Simulation summary

With MACE-MPA-0 (machine-learned potential), we obtain for Ta3Nb4C2N5 in R3m (at 8 GPa) an atomic volume of 10.9 Å^3/atom.

With DFT-PBEsol, we obtain for KZn4As3 in P4/mmm an atomic volume of 21.1 Å^3/atom.

Calculations on HfCo2P2 in #164 with rMS-RPBEl yield an atomic volume of 13.7 Å^3/atom.

With TPSS, we obtain for ordered SrIrGe0.5Si0.5 in #99 an atomic volume of 23.6 Å^3/atom.

Calculations on MgTiP2O8 in #12 with MACE-MPA-0 (machine-learned potential) yield an atomic volume of 11.5 Å^3/atom.

With r2SCAN+rVV10, we obtain for Fe2Sb3 in #167 (remark: doubtful) an atomic volume of 20.6 Å^3/atom.

With SevenNet-0 (machine-learned potential), we obtain for Cu2ZnSiSe4 in Pmn21 an atomic volume of 21.9 Å^3/atom.

Calculations on Ca6SnSiNF in #216 with DFT-HSE06 yield an atomic volume of 22.7 Å^3/atom.

With BEEF-vdW, we obtain for Mn2Au10AlIn in I4/mmm (no spin) an atomic volume of 18.9 Å^3/atom.

Calculations on SrPdAl3 in I4mm with r2SCAN+rVV10+SOC yield an atomic volume of 20.7 Å^3/atom.

Calculations on Cd3ZnS2Te2 in Pm with MACE-MPA-0 (machine-learned potential) yield an atomic volume of 29.6 Å^3/atom.

With HSE12s+SOC, we obtain for Hf5Zn4Al in #123 an atomic volume of 18.2 Å^3/atom.